Computed values

At the r²SCAN+rVV10 level, SnWO4 (space group Pbcn) shows a formation energy from the elements of -1.97 eV per atom. Measurements on SnWO4 (phase not stated) find a formation enthalpy of -1163 kJ/mol (298 K).
At the r²SCAN level, the (107) surface of Hf5Au10Zn3In2 (space group I4/mmm) shows a γ_surf of 1.31 J/m^2.
At the RPBE level, the (11-20) surface of NiCuGa3 (space group P3m1) (slab: large) (remark: relaxed again to a volume 8% larger than its try's) shows a ΔE_H (RPBE) of 0.09 eV, a ΔE_S (RPBE) of -0.86 eV and a difference in energy of adsorption (H minus S) at the GGA-RPBE level of 0.95 eV.
According to HSE06+D3, Cs2Pt (space group P63/mmc) has a net spin moment of 0.00 μB per atom.
At the r²SCAN level, the (01-12) surface of Nd4O5Se (space group P-3m1) shows a r2SCAN molecular adsorption energy of CH4 of -0.20 eV.
According to r²SCAN, Ni4Zn2AlGe (space group R-3m) has a net spin moment of 0.00 μB per atom.
According to r²SCAN, ZnAu2O4 (space group Fddd) has a bulk modulus B of 100 GPa.
At the r²SCAN+rVV10 level, Mg4Zn2As2Te3 (space group R-3m) shows a bulk modulus B of 60 GPa.